Task: estimate the HSEsol result for a two-dimensional (2D) nanosheet of cadmium zinc bromide (CdZnBr4).
Answer: electron affinity 3.27 eV

Q: What does DFT-r2SCAN give for ZrNbIr2 (space group Amm2)?
A: The DOS within ~0.2 eV of E_F is 0.575 states/eV per atom and the mean magnitude of the group velocity on the Fermi surface is 4.155 10⁵ m/s.

Q: What does PBE+U give for titanium vanadium oxide (TiVO4) (space group No. 109)?
A: The net magnetic moment μ is 0.17 μB per atom.

Q: What does DFT-PBE give for GeZr2O6 (space group No. 5) (+1.5% uniaxial deformation along [001])?
A: The electron band mass is 0.72 m₀.

Q: What does r2SCAN+rVV10 give for TaW2Mo2 (space group Fmm2)?
A: The DOS within ~0.2 eV of E_F is 0.428 states/eV per atom.

Q: What does MACE-MPA-0 (machine-learned potential) give for TiHfSiGe (space group No. 25) (remark: doubtful)?
A: The wavenumber of the lowest-lying optical phonon at the Brillouin zone centre (negative if imaginary) is 45.60 cm^-1.

Task: estimate the DFT-r2SCAN result for rubidium sulfide (Rb2S3) (space group No. 36).
Answer: electron band mass 0.64 m₀

Task: estimate the LDA (VWN) result for InWO3 (space group Pm-3m) (started as Pm-3m) (remark: doubtful).
Answer: DOS within ~0.4 eV of E_F 0.245 states/eV per atom

Measurements on TiSrO3 (Pm-3m) find a band gap of 3.2 eV (bulk).
Q: What does rSCAN give for cubic perovskite TiSrO3?
A: The calculated band gap is 2.22 eV.

Q: What does PET-MAD-S 1.6 (machine-learned potential) give for CuPt-ordered Ga2PAs (R3m site ordering, fraction of unlike pairs = 50%)?
A: The configurational energy relative to the ordered R3m structure containing 25% unlike pairs is 1.459 meV atom⁻¹.

Task: estimate the PW91 result for RuPtNiSi6 (space group P3m1).
Answer: DOS within ~0.2 eV of E_F 0.274 states/eV per atom

Task: estimate the HSEsol result for Al2In2As3P (space group No. 25).
Answer: calculated band gap 1.61 eV